{"formula": "Cu6NAsBi2", "sg": "Fm-3m", "xc": "MACE-MPA-0 (machine-learned potential)", "remark": "without LO-TO splitting", "top zone-centre optical mode [cm⁻¹]": 467}
{"formula": "RbZn2I5", "sg": "C2", "xc": "SevenNet-l3i5 (machine-learned potential)", "remark": "without LO-TO splitting", "top zone-centre optical mode [cm⁻¹]": 194}
{"formula": "Hg2Cd3Te5", "sg": "R3m", "xc": "Stillinger-Weber (force field)", "remark": "without LO-TO splitting", "top zone-centre optical mode [cm⁻¹]": 201}
{"formula": "CdZnTe2", "sg": "R3m", "xc": "bond-order (force field)", "remark": "without LO-TO splitting", "top zone-centre optical mode [cm⁻¹]": 226}